According to transition-state theory on optB88-vdW//r2SCAN+rVV10, the reaction Ru(tmm)(CO)3 → Ru(tmm)(CO)2* + CO (Ru(tmm)(CO)3 = tricarbonyl(trimethylenemethane)ruthenium) at a full inhibitor layer of methanesulfonic acid (bound by MeSO3H + OH* → CH3SO3* + H2O; 0.7 per nm²) on methylated a-SiO2 slab modeling SiOCH, bearing 2.8 Si-CH3 groups and 1.4 OH groups per nm² (lateral cell area 1.45 nm², under 10 Pa of gas) (remark: not checked against measurements; one patch of a glass that a learned potential made; the slab may have a lower form; with estimated vibrations) has an Arrhenius parameter Ea for the rate constant from the adsorbed state at 250 °C of 1.71 eV, a decadic logarithm of the rate coefficient in s⁻¹ for reaction out of the adsorbed state at 250 °C of -3.4, a decadic logarithm of the reverse reaction rate constant, k in s⁻¹, at 250 °C of 10.6, an Arrhenius activation energy for product desorption into the gas phase at 250 °C of 0.28 eV, a common logarithm of k_des in s⁻¹ for the volatile product at 250 °C of 11.3 and a log10 γ (γ = reaction probability per collision) at 250 °C of -15.9.

According to transition-state theory on HSE06-D3(BJ)//r2SCAN+rVV10, the reaction [C2H3O2]* + Hf(MeCp)2Me2 → Me* + [C2H3O2]Hf(MeCp)2Me (Hf(MeCp)2Me2 = dimethylbis(methylcyclopentadienyl)hafnium) at a full inhibitor layer of acetic acid (bound by AcOH + NH2* → C2H3O2* + NH3; 4.3 per nm²), less one molecule per cell, on amorphous Si3N4 film surface with NH2 and NH site densities of 4.3 and 4.3 nm⁻², respectively (lateral cell area 1.16 nm², under 10 Pa of gas) (remark: not checked against measurements; crowded by its periodic images; from a constrained structure, not a true saddle; its edge-sharing tetrahedra may be unusually reactive; one patch of a glass that a learned potential made; the slab has a lower form; with estimated vibrations) has an Arrhenius parameter Ea for the rate constant from the adsorbed state at 250 °C of 1.79 eV and a decadic logarithm of the rate coefficient in s⁻¹ for reaction out of the adsorbed state at 250 °C of -5.2.